First-principles data

crystal & space group & functional & net magnetic moment μ [μ_B/atom] \\
\hline
Ti2WMoS10 & Pmn2_1, #31 & rev-vdW-DF2 & 0.00 \\
lutetium orthoniobate & P2/c, #13 & r2SCAN & 0.00 \\